Simulation summary

We ran GGA-PBEsol on LaSc₂Ga₄(100) in Immm, No. 71 (slab thickness = 8.1 Å) and found that its work function is 3.75 eV.
When CaYPt₂(110) in P4/mmm, No. 123 (slab thickness = 7.3 Å) is calculated with r²SCAN+SOC, the work function is 3.34 eV.
We ran HSE on the (10-10) surface of D019 Ti3Sn in P63/mmc (10.1 Å film) and found that its work function is 4.41 eV.
We ran r²SCAN+rVV10 on the (100) surface of WFe2Ni in I-4m2 (5.4 Å film) and found that its work function is 4.71 eV.
When a (110) film of TiNb (t ≈ 14 Å, outermost Nb atoms replaced with Zn) is calculated with LDA, the work function is 3.14 eV.
When P on the S site (site 4 of 4) in a sheet of Hf₃TiS₄Se₄ (1/12 substitution) is calculated with r²SCAN (remark: doubtful), the work function is 6.25 eV.
When GaAlGe(110) in F4̄3m, No. 216 (slab thickness = 11.0 Å) is calculated with rSCAN, the work function is 4.53 eV.
When a sheet of NbSnS₂Se₂ in C2/m, No. 12 (1 ML) is calculated with SCAN+rVV10, the work function is 5.58 eV.
We ran r²SCAN+SOC on the (110) surface of Fe4ZnGa in C2/m (7.0 Å film) and found that its work function is 4.65 eV.
We ran r²SCAN on the (110) surface of VS in Pnma (6.9 Å film) and found that its work function is 4.08 eV.
When TaNbSn(100) in I4mm, No. 107 (slab thickness = 12.3 Å) is calculated with r²SCAN, the work function is 3.91 eV.
We ran LDA on L10 TaIr(110) (slab thickness = 10.1 Å) and found that its work function is 4.41 eV.
We ran GGA-PBEsol on the (101̄0) surface of fully lithiated graphite (LiC₆) (slab thickness = 7.5 Å) and found that its work function is 5.58 eV.
When the (100) surface of TaPd8 in I4/mmm (8.2 Å film) is calculated with r²SCAN, the work function is 4.70 eV.
We ran vdW-DF3-opt1 on HfV₂Ga₄(101) in I4/mmm, No. 139 (slab thickness = 4.0 Å) and found that its work function is 4.76 eV.
When a (110) film of Co₂PtAl₃ (around 8 Å in thickness, indices relative to the ordered structure's axes, outermost Al exchanged for Ga) is calculated with HSE (remark: doubtful), the work function is 4.78 eV.
We ran r²SCAN on GaGeSb(112̄0) in R3̄m, No. 166 (slab thickness = 8.4 Å) and found that its work function is 4.63 eV.
We ran r²SCAN on TaCo₆Al₅(010) in Cmmm, No. 65 (slab thickness = 18.3 Å) (remark: doubtful) and found that its work function is 4.84 eV.
When the (101) surface of RuAl2 in I4/mmm (8.8 Å film) is calculated with rMGGAC, the work function is 4.41 eV.
We ran GGA-PBEsol on TaNb₃Mo(010) in P1̄, No. 2 (slab thickness = 10.3 Å) and found that its work function is 3.78 eV.
We ran r²SCAN on the (110) surface of B2 GdAl in Pm-3m (7.6 Å film) and found that its work function is 3.59 eV.
We ran r²SCAN+rVV10 on Ti₅Pd(110) in P4/mmm, No. 123 (slab thickness = 6.1 Å) and found that its work function is 4.03 eV.
When the (100) surface of SrZnRhSn2 in P4/nmm (9.1 Å film) is calculated with GGA-PBEsol, the work function is 3.88 eV.
When IrPt₈(001) in I4/mmm, No. 139 (slab thickness = 5.8 Å) is calculated with GGA-PBEsol, the work function is 5.80 eV.